Simulation summary

crystal & space group & functional & L* (CIELAB colour) & CIELAB a* & CIELAB b* & chroma in the CIE L*a*b* colour space \\
\hline
monoclinic Ca$_{2}$In$_{7}$Sn$_{2}$ & C2/m & r²SCAN & 91 & 0.00 & 1 & 1 \\